DFT results

compound; system; method; E_kin,⊥(MgF) at t = 56 fs [eV]; E_kin,⊥(MgF) at t = 68.31 fs [eV]; E_kin,⊥(MgF) at t = 80.33 fs [eV]; E_kin,⊥(MgF) at t = 95.18 fs [eV]; E_kin,⊥(MgF) at t = 113.89 fs [eV]
fluorinated MgO(111), with 13.1 bridging F per nm²; recoil ejection of MgF from the surface, kick along the outward normal to the group MgF as a whole with ligands that it shared with its neighbours, which has 3 Mg-O, 2 Mg-F and 2 F-Mg bonds to the surface and whose Mg lies 0.96 Å below the highest atom, 0.91 nm² cell at 0 K, one trajectory after a recoil of 14.01 eV; r2SCAN molecular dynamics; 5.11; 3.82; 2.87; 2.04; 1.50